DFT results

BaHCl [P4/nmm], (100) surface, 11.1 Å film
functional: PBE
E_vac − E_CBM: 1.29 eV

Ge₂SiN₄ [P2₁/m, monoclinic], (010) facet, t_film = 7.6 Å
functional: PBEsol
E_vac − E_CBM: 5.00 eV

MgO [Fm-3m], (110) surface, 6.0 Å film
functional: r2SCAN+D4
E_vac − E_CBM: 2.29 eV
observed: MgO (Fm-3m): electron affinity = 0.85 eV

InGaNAs [P3m1, trigonal], (112̄0) facet, t_film = 7.5 Å
functional: optB86b-vdW
E_vac − E_CBM: 4.64 eV

SnGeO4 [Cmmm], (010) surface, 13.3 Å film
functional: r2SCAN+rVV10
E_vac − E_CBM: 6.60 eV

InGaSe₂ [Cm, monoclinic], 2D form, 4L
functional: LDA
remark: doubtful
E_vac − E_CBM: 4.38 eV

alpha-quartz SiO2 [P3121], (0001) surface, 12.7 Å film
functional: HSE06+D3(BJ)
E_vac − E_CBM: 4.04 eV
observed: SiO2 (amorphous): electron affinity = 0.9 eV (298 K)

Sn5S3Se7 [Cm], sheet, 1 layer
functional: PBE+D3(BJ)
remark: doubtful
E_vac − E_CBM: 5.23 eV

LaSO [Cmce, orthorhombic], (110) facet, t_film = 13.4 Å
functional: r2SCAN+D3(BJ)
E_vac − E_CBM: 1.61 eV

CsCNS [Pnma, orthorhombic], (100) facet, t_film = 11.9 Å
functional: revTPSS
E_vac − E_CBM: 1.07 eV

Bi₂Sb₄Se₃Te₆ [C2/m, monoclinic], 2D form, 2L
functional: PBE+D3(BJ)
E_vac − E_CBM: 4.41 eV

GeBiSbTe₄ [R3m, rhombohedral], 2D form, 1L
functional: HSE06
remark: doubtful
E_vac − E_CBM: 4.84 eV

zincblende gallium nitride [F4̄3m, cubic], (110) facet, t_film = 6.4 Å
functional: PBEsol
E_vac − E_CBM: 4.22 eV
observed: GaN (P63mc): electron affinity = 4.1 eV

MoWSeTe₃, 2D form
functional: r2SCAN
remark: doubtful
E_vac − E_CBM: 4.59 eV

ilmenite sodium antimonate [R3̄, rhombohedral], (112̄0) facet, t_film = 8.0 Å
functional: r2SCAN
E_vac − E_CBM: 4.69 eV

In₂CTe [R3m, rhombohedral], (112̄0) facet, t_film = 3.9 Å
functional: PBEsol
E_vac − E_CBM: 3.92 eV

cinnabar-type mercury selenide, (101̄0) facet, t_film = 13.5 Å
functional: HSE06
E_vac − E_CBM: 4.53 eV

calcium carbide (CaC₂) [Cmcm, orthorhombic], (001) facet, t_film = 9.5 Å
functional: PBE
E_vac − E_CBM: 2.00 eV

Si2CGe [Pmn21], (100) surface, 6.7 Å film
functional: PBEsol
E_vac − E_CBM: 4.52 eV

SnGeSiN4 [P21/m], (010) surface, 7.8 Å film
functional: HSE06+D3(BJ)
E_vac − E_CBM: 5.11 eV

Bi₂Sb₂Se₃Te₃ [Cm, monoclinic], (010) facet, t_film = 6.3 Å
functional: PBE
E_vac − E_CBM: 4.15 eV

Ga4AlAs5 [Imm2], (100) surface, 6.0 Å film
functional: HSE06@PBE
E_vac − E_CBM: 4.66 eV

AlVC₂ [R3m, rhombohedral], (112̄0) facet, t_film = 8.1 Å
functional: LDA
E_vac − E_CBM: 4.18 eV

WSSe [Cm, monoclinic], 2D form, 2L
functional: PBE+D3(BJ)
remark: doubtful
E_vac − E_CBM: 3.32 eV